Simulation summary

Compound  Symmetry  System  Theory  Remark  Result
monoclinic NbVO₅ (010) surface  P2₁/m  9.2 Å film  N12  -  computed band gap 1.46 eV
orthorhombic BaO₃  Aea2  phosphorus incorporated on the oxygen sublattice (5-fold site), 8.33% P  PBEsol  -  total spin magnetic moment of the cell 1 μB; largest local spin magnetic moment μ_spin 0.111 μB
trigonal Ti₃SiO₈  P3m1  -  PBEsol  -  average electron effective mass 1.26 m0
orthorhombic RbBaBr₃  Pmmn  -  r2SCAN+rVV10  -  E_f -2.47 eV per atom
CaCu2P2  P4/nmm  neutral Ca-on-Cu antisite (5-fold site), 30-atom cell, from the pure elements  r2SCAN  doubtful: the cell, or its vacuum, may be too small for this result  formation enthalpy 0.80 eV
monoclinic IrSbAs (001) surface  P2₁/c  8.8 Å film  LDA  doubtful: it includes the strain energy of another functional's geometry  E_surf 1.37 J/m²
orthorhombic V₃C (100) surface  Pmmn  10.4 Å film  r2SCAN  -  workfunction 4.70 eV
orthorhombic LaO₂ (010) surface  Amm2  5.6 Å film  HSE06  -  electron affinity χ 1.71 eV
tetragonal Ba₄SbSe₂Br  I4/mmm  neutral bromine vacancy defect, 32-atom cell, from the pure elements  HSE06  doubtful: it includes the strain energy of another functional's geometry  formation enthalpy 4.22 eV
trigonal ZnNbF₆  P312  -  r2SCAN  -  E_f -2.92 eV per atom
BaCrS3  P63/mmc  (10-10) surface, 5.7 Å film  HSE06  -  net magnetization 0.40 Bohr magnetons per atom
rhombohedral Ti₂WNb₂C₅  R3m  neutral carbon vacancy defect (next to 6 Nb), 40-atom cell  PBEsol  -  density of electronic states g(E) within roughly 0.4 eV on either side of the Fermi level 0.327 states/eV per atom
Tl2PdCl3Br  Amm2  Pb substituting for Tl, 1 in 8  PBEsol  -  substitution energy E_sub 0.11 eV
orthorhombic Sr₂IrGe (010) surface  Amm2  11.8 Å film  r2SCAN+SOC  -  density of electronic states g(E) within roughly 0.2 eV on either side of the Fermi level 0.622 states/eV per atom
hexagonal ScZrSnC  P6₃mc  -  PET-OMat-S (machine-learned potential)  -  E_f -0.78 eV per atom
trigonal Nb₂W₂S₇Te  P3m1  neutral sulfur on the tungsten site (site 2 of 2), 36-atom cell  r2SCAN+D3(BJ)  doubtful: the cells may differ in a second way, such as a distortion that only some of them made, so their differences needn't come from the stated change  density of electronic states g(E) within roughly 0.4 eV on either side of the Fermi level 0.363 states/eV per atom
rhombohedral NaBaSr₃Ta₃O₁₂  R3̄m  -  r2SCAN+rVV10  doubtful: the cell and its end members may not have kept one structure  alloy formation enthalpy from the Im3̄m parent compounds NaBa₄Ta₃O₁₂ and NaSr₄Ta₃O₁₂ 1.695 meV per atom
rhombohedral YCuF₆  R3̄  cadmium incorporated on the copper sublattice, 1 in 4  HISS  doubtful: it relaxed to a cell whose proportions differ from the given one's by over 8%  computed max. energy gap near EF 4.752 eV; computed E_LUMO − E_HOMO 0.000 eV; total spin magnetic moment of the cell 7 μB; largest local spin magnetic moment μ_spin 1.414 μB
monoclinic InAlS₃  C2/m  -  M05  -  computed max. energy gap near EF 3.284 eV; computed E_LUMO − E_HOMO 3.284 eV
monoclinic Cd₅HgS₃Se₃  Cm  neutral selenium vacancy defect (site 3 of 3), 36-atom cell  HSE06  -  mean radial shift ⟨Δr⟩ of the defect's first neighbours (negative if inward) -0.347 Å; maximum host-atom displacement Δr_max 0.677 Å
orthorhombic SrCaInN (001) surface  Cmcm  7.4 Å film  HSE06  doubtful: it includes the strain energy of another functional's geometry  E_surf 0.62 J/m²
Al8PAs5Sb2  Pm  neutral Al interstitial, 48-atom cell, from the pure elements  r2SCAN  doubtful  formation enthalpy 3.27 eV
Sc4Au2CuGa  R-3m  -  TM  -  density of electronic states g(E) within roughly 0.4 eV on either side of the Fermi level 0.778 states/eV per atom
orthorhombic MgB₂C₂ (001) surface  Pnnm  9.7 Å film  mBEEF  doubtful: it includes the strain energy of another functional's geometry  E_surf 2.57 J/m²
tetragonal NbAl₂W₁₂  I4/m  -  SevenNet-l3i5 (machine-learned potential)  -  Debye temperature ΘD from the average sound velocity 291.5 K
tetragonal Ti₃TaIn₂ (110) surface  P4/mmm  7.0 Å film  PET-OMat-S (machine-learned potential)  -  E_surf 1.53 J/m²
tetragonal HfCu₄Zn₄ (100) surface  I4/mmm  16.8 Å film  vdW-DF2  -  workfunction 4.98 eV
monoclinic IrPS₃Se  C2/m  -  LDA  -  orientationally averaged effective hole mass (harmonic average) 1.067 m0
monoclinic NbSn₃S₈  P2/m  2D slab, 2 layers  mTASK  doubtful: the cells may differ in a second way, such as a distortion that only some of them made, so their differences needn't come from the stated change  density of electronic states g(E) within roughly 0.2 eV on either side of the Fermi level 0.163 states/eV per atom
NiZnAs  F-43m  -  HSE06  -  density of electronic states g(E) within roughly 0.4 eV on either side of the Fermi level 0.337 states/eV per atom
tetragonal TiIrO₄ (110) surface  I4₁md  4.6 Å film  v2-sregTM  -  workfunction 6.40 eV
trigonal Ca₂LaGa₆  P3̄1m  neutral gallium vacancy defect, 54-atom cell  HSEsol  -  density of electronic states g(E) within roughly 0.4 eV on either side of the Fermi level 0.399 states/eV per atom